DFT results

the aqueous cleavage of the Si-Sn bond of SiF3-SnH3 (a cluster model of SiGeSn) by OH⁻, 3 further explicit waters, etchant at 1 mol/L, associative path
functional: PBE0-D3(BJ)/SMD//B3LYP-D4
remark: this method missed its lab check
Gibbs energy of the fourth intermediate relative to the separated reactants (with the bond broken and a new group on the center, 25 °C): -63.4 kJ/mol
ΔG (separated reactants → TS5, H transfer, T = 25 °C): -56.9 kJ mol⁻¹
ΔGPC relative to isolated reactants (T = 25 °C): -141.4 kJ mol⁻¹

reaction of the SiGe oxide model cluster Ge(OH)2F-OSiH3 with HF and H3O⁺ in water that breaks the Ge–O bond, microsolvated by 3 additional H2O, c(preassociated etchant) = 1 mol/L, associative path
functional: LC-ωPBE-D3(BJ)/SMD//B3LYP-D4
remark: this method missed its lab check
Gibbs free energy change from the separated reactants to the fourth intermediate (an adduct) at 25 °C: 18.0 kJ mol⁻¹
Gibbs free energy of the fifth intermediate (adduct) relative to the separated reactants at 25 °C: 26.0 kJ mol⁻¹
Gibbs energy of the sixth activated complex (Ge-O cleavage) minus the summed Gibbs energies of the isolated reactants at 25 °C: 43.0 kJ mol⁻¹
ΔGPC relative to isolated reactants (T = 25 °C): 22.7 kJ mol⁻¹

reaction in water of the OH⁻ anion with the silicon nitride model compound Si(NH2)2F-NH2 to break the Si–N bond, microsolvated by 3 extra waters, 1 mol/L etchant, associative route
functional: PBE0-D3(BJ)/SMD//B3LYP-D4
remark: this method missed its lab check
Gibbs free energy change from the separated reactants to the fourth intermediate (an adduct) at 25 °C: -4.4 kJ mol⁻¹
ΔGPC relative to isolated reactants (T = 25 °C): -39.6 kJ mol⁻¹